Calculated properties

ScB7N8 [Cm], neutral N vacancy (site 5 of 8), 48-atom cell, from the pure elements / MACE-MPA-0 (machine-learned potential) (remark: doubtful: it includes the strain energy of another functional's geometry) / formation energy E_f: 5.27 eV